Calculated properties

[r2SCAN+rVV10, from the Fermi surface] InGeTe2 (R-3m, no. 166): average Drude plasma frequency = 5.09 eV
[r2SCAN, from the Fermi surface] Au4Nb (I4/mmm, no. 139): average Drude plasma frequency = 6.13 eV
[r2SCAN, from the Fermi surface] cubic perovskite NbBaO3 (Pm-3m, no. 221): average Drude plasma frequency = 4.69 eV
[r2SCAN, from the Fermi surface] BaCaN4 (C2/m): average Drude plasma frequency = 0.59 eV
[r2SCAN+rVV10, from the Fermi surface] Ag3Sn (Pm-3m): average Drude plasma frequency = 8.22 eV
[r2SCAN+rVV10, from the Fermi surface] In4Al (I4/m): average Drude plasma frequency = 9.97 eV
[r2SCAN+rVV10, from the Fermi surface] YRu3B2 (P6/mmm): average Drude plasma frequency = 4.48 eV
[r2SCAN+rVV10, from the Fermi surface] Ge4S5 (I4/m): average Drude plasma frequency = 4.27 eV